Simulation summary

| compound | symmetry | method | hole mass (harmonic mean over directions) [m_e] |
|---|---|---|---|
| Al4PAsSb2 | I-42m | MGGAC | 0.332 |